{"compound": "Mn7(PO4)6", "space_group": "P-1", "method": "r²SCAN+U", "shear modulus G [GPa]": 33, "Young's modulus [GPa]": 86}
{"compound": "BiTa2O6F", "space_group": "Imma", "method": "r2SCAN meta-GGA", "volume [Å³ per atom]": 14.3}
{"compound": "BaSi7P10", "space_group": "P1", "method": "r2SCAN meta-GGA", "E_form [eV per atom]": -0.37}
{"compound": "Nb2Co", "space_group": "I4/mcm", "method": "r2SCAN meta-GGA", "E_form [eV per atom]": -0.09}
{"compound": "MgAl2Se2S2", "space_group": "R-3m", "method": "r²SCAN+rVV10", "E_form [eV per atom]": -1.28}
{"compound": "Pb3SnTe4", "space_group": "P4/mmm", "method": "HSE06 hybrid DFT", "remark": "without spin-orbit coupling", "calculated VBM–CBM gap [eV]": 0.65}
{"compound": "Ti6InSb", "space_group": "Amm2", "method": "r2SCAN meta-GGA", "largest local moment [μB]": 0.94, "μ_0M_s [T]": 0.00, "absolute value of the spin polarization at E_F [%]": 0.00, "energy advantage of parallel spin alignment over the best alternative arrangement [meV per magnetic atom]": -35}
{"compound": "Hf2TlC MAX phase", "method": "r2SCAN meta-GGA", "density ρ [g/cm³]": 13.41, "energy relative to competing phases [meV atom⁻¹]": -41, "cohesive energy of the solid [eV per atom]": 6.33, "density of states at the Fermi level [per eV per atom]": 0.23, "observed": "density 13.65 g/cm³ (M2AX (211 MAX phase), theoretical density from lattice parameters)"}